formula, system, method, remark, "core-level Pt 4f7/2 binding energy (from the Fermi level, calibrated to one measured line) [eV]", core-level Pt 4f7/2 binding-energy shift (relative to the substrate's own line) [eV]
clean Pt(111), "Pt atom (in C9H15Pt; bonded to 8 C) of the adsorbed product of the step Pt(MeCp)Me3 → C9H15Pt* + H* (Pt(MeCp)Me3 dissociates at a C-H bond of the ring's methyl), adsorption density 0.94 nm⁻²", PBEsol ΔSCF on r2SCAN+rVV10 geometries, "its lab check passed, but had no case like this; the program warned about the relaxation's electronic state; the product may have lower forms; a charge-transfer final state, so the main line may lie higher; less sure for a transition metal in a compound", 72.73, 1.67